First-principles data

crystal	case	theory	remark	²H C_Q [MHz]	EFG asymmetry parameter η
low-density a-InGaZnO4 (ρ = 5.53 g/cm³)	H atom (neighbours Ga at 1.65 Å (which has 3 O), Zn at 1.76 Å (3 O); nearest O at 2.78 and 2.80 Å) at an O vacancy holding two H (charge 0; as two H on metals; the missing O was bonded to 1 In and 2 Ga; nearest metals Ga at 1.6 Å, In at 2.2 Å, Ga at 2.5 Å, Zn at 2.9 Å and Ga at 3.6 Å)	HSE06 on r2SCAN geometries	such values missed their lab check, which had only other elements; a learned potential made the glass	0.077	0.18